Calculated properties

VASP (PBEsol with hybrid band edges) predicts that GaSb, doped with 10^20.6 cm⁻³ Zn, grown at 700 °C with anion share 0.8 has a log10 of the hole concentration in cm⁻³ of 20.57.